Calculated properties

compound	space group	case	functional	result
W15CrRh48	Fmm2	-	DFT-r2SCAN	largest atom-resolved magnetic moment 2.84 μ_B; μ0M 0.00 T; absolute spin polarisation at the Fermi level 0.00 %; ferromagnetic stabilization energy relative to the lowest competing magnetic order -6 meV per magnetic atom
CaPbTe2	P4/mmm	(110) face	r²SCAN+rVV10	semi-local DFT electron affinity (EA) 3.42 eV; E_vac − E_VBM (semilocal DFT) 4.70 eV
Rb2Zn3GeAs4	C222	-	a learned potential, on slabs that it relaxed and DFT didn't	area-weighted surface energy of the Wulff shape (MLIP-relaxed slabs, no DFT relaxation) 0.45 J/m²; fractional contribution of the dominant facet family to the Wulff surface area, using MLFF-relaxed rather than DFT-relaxed slabs 67 %; flatness of the Wulff construction from slabs optimized with a machine-learned interatomic potential and not with DFT 1.531; equilibrium morphology elongation (slabs optimised with an ML potential, not with DFT) 1.02; Wulff shape sphericity (MLIP-relaxed slabs, no DFT relaxation) 0.89
Ir2Pd	P-3m1	(01-13) face	DFT-r2SCAN	surface energy γ 2.44 J/m²